With r2SCAN, we obtain for W<sub>3</sub>B<sub>2</sub>C<sub>2</sub> (P6<sub>3</sub>/mmc, #194) a mean atomic volume of 10.0 Å³ per atom.
Calculations on LuWC2 (Fd-3m) with r2SCAN yield a heat of formation of -0.37 eV per atom.